Simulation summary

AlInS2 (Pnma, No. 62), Pb_In defect, dopant: Pb, 12.5% by r2SCAN+rVV10 -> lattice constant a 7.871 Å, lattice constant b 3.679 Å, lattice constant c 12.98 Å, mean distance from the doped site to its 2 nearest neighbours 2.860 Å, change in volume per atom -1.110 %
CaF2-type CoSi2 by DFT (r2SCAN) -> density of states within about 0.4 eV of the Fermi level 0.351 states/eV per atom
Ga2La5 (C2/c, No. 15), (001) surface plane, slab thickness = 13.0 Å by hybrid DFT (HSE06) -> work function 3.1 eV
Hf2VS4Se2 (C2/m) by DFT (LDA) -> net magnetic moment 0.1 μB/atom
LiCeCu2P2 (P-3m1) by hybrid DFT (HSE06) -> net magnetic moment 0.2 μB/atom
Mo2S6Se4W3 (Cm, No. 8), nanosheet, 1 monolayer by rev-vdW-DF2 (remark: doubtful: it includes the strain energy of another functional's geometry) -> formation energy -0.8 eV/atom
F2NpO2 (R-3m, No. 166), nanosheet, 1 monolayer by HISS -> net magnetic moment 0.2 μB/atom
TiRh3 (Pm-3m), As substituting for Ti, 1 in 8 by r2SCAN+SOC -> density of states within about 0.4 eV of the Fermi level 0.791 states/eV per atom
chalcopyrite As2SnZn (I-42d, No. 122), Se_Zn defect, sublattice concentration 1/10 by AM05 (remark: doubtful: it includes the strain energy of another functional's geometry) -> substitution energy 2.0 eV
HfPtCuIn (F-43m) by r2SCAN+SOC -> formation energy -0.6 eV/atom
AgLa2Si2 (P4/mbm, No. 127), Ag_Si^{0} defect, 30-atom supercell, referenced to the pure elements by DFT (r2SCAN) -> formation energy 1.2 eV
HfAu2Al (P63/mmc), (10-10) surface, 3.8 Å film by WC (remark: doubtful: it includes the strain energy of another functional's geometry) -> surface energy 2.0 J/m2